DFT-r2SCAN predicts that antipolar o-ZrO2 (Pbca) with 3.12% anion-site N doping compensated by V_O on 1.56% of O sites (stress-free, Zr32O61N2 cell) (remark: not checked against measurements) has an energy relative to the polar orthorhombic Pca2_1 phase of -7.4 meV per formula unit. ωB97M-V without VV10//ωB97X-D3(BJ) gives gaseous Co(EtCp)2 (name: bis(ethylcyclopentadienyl)cobalt) (remark: not checked against measurements) an electronic contribution to the mean static polarizability of 25.8 Å³. RPBE//rev-vdW-DF2 predicts that the reaction CH3CH(CH3)O* → CH3C(CH3)O* + H* on Ir(111) has an activation energy from the adsorbed reactant of 0.20 eV. optB88-vdW//rev-vdW-DF2 predicts that the reaction Co(CH3N(CH3)CH2CHN(CH3)CH3)* → Co* + CH3N(CH3)CH2CHN(CH3)CH3* on Si-terminated CoSi2(111) (remark: the same calculation in rev-vdW-DF2 missed its lab check) has an activation energy from the adsorbed reactant of 0.86 eV. rev-vdW-DF2 predicts that CHC* on Ru(0001) (1.02 nm² cell) has a Φ(θ = 4.9 nm⁻²) of 4.34 eV, a mean atoms-in-molecules (Bader) net charge per adsorbate at 4.9 per square nanometre of -0.70 e, a Φ(θ = 5.9 nm⁻²) of 4.15 eV, a mean atoms-in-molecules (Bader) net charge per adsorbate at 5.9 per square nanometre of -0.67 e, a Φ(θ = 6.9 nm⁻²) of 4.04 eV and a mean atoms-in-molecules (Bader) net charge per adsorbate at 6.9 per square nanometre of -0.64 e. DFT-r2SCAN gives an O atom (bonded to 1 In, 1 Ga and 2 Zn; 2.58 Å from the defect) at interstitial H (charge -1; as H on metal; nearest metals Zn at 1.8 Å, In at 1.9 Å, Ga at 2.7 Å, In at 3.2 Å and Ga at 3.2 Å) in amorphous indium gallium zinc oxide with an atomic ratio of In:Ga:Zn = 1:3:2 (remark: not checked against measurements; a learned potential made the glass; usually not the lowest form at this charge; without the cell's charged background, about 0.2 eV higher per unit of positive charge; with the core hole its sign may differ) an initial-state contribution to the O 1s binding energy shift from the average over O atoms in the defect-free film of -0.33 eV and an initial-state oxygen 1s core-electron binding energy minus that of the same atom without the defect of -0.40 eV. ωB97M-V//ωB97X-D3(BJ) predicts that the unimolecular decomposition of the free CrF3 cation to F + CrF2⁺ (remark: not checked against measurements) has a reaction energy for dissociation at 0 K of 2.88 eV. ωB97M-V//ωB97X-D3(BJ) predicts that the gas-phase dissociation SiMe2(OSiMe3)2⁺ → (CH3)3SiOSi(CH3)2OSi(CH2)(CH3)2⁺ (rearranged) + H (parent molecule: octamethyltrisiloxane) (remark: not checked against measurements) has a reaction energy for dissociation at 0 K of 1.13 eV. DFT-r2SCAN predicts that the intrinsic stacking fault on (111) in a random zinc-blende ZnSe0.75S0.25 alloy (without segregation) (remark: this method missed its lab check) has a fault energy of 16.8 mJ/m². RPBE gives the point defect Sb_Fe in bcc iron (remark: this method missed its lab check) a change in defect formation energy at -1.5% volumetric strain under hydrostatic deformation of 187 meV, a change in defect formation energy at +1.5% volumetric strain under hydrostatic deformation of -190 meV, a change in defect formation energy at -2% biaxial strain in the (110) plane of 308 meV, a change in defect formation energy at +2% biaxial strain in the (110) plane of -262 meV, a formation energy change ΔE_form (uniaxial stress ∥ [100], -1% strain) of 38 meV and a formation energy change ΔE_form (uniaxial stress ∥ [100], +1% strain) of -38 meV. HISS + one-dimensional multiphonon theory with HSE06 coupling gives the point defect Pt_Hf in monoclinic HZO (space group Pc) (net spin 1 μB at charge -1 and 0 μB at charge -2, in a metastable form at charge -2) (remark: one vibration describes it poorly; such values missed their lab check badly, and real capture can be far faster) a σ_n (direct multiphonon, 300 K, q = -1) of 1.2e-19 cm². r2SCAN+rVV10 predicts that initially clean Si(100)-p(2×2) with buckled dimers after adsorption of 3.4 HBr molecules per nm² (1.18 nm² cell) has a n_bb,broken per simulation cell of 0.0.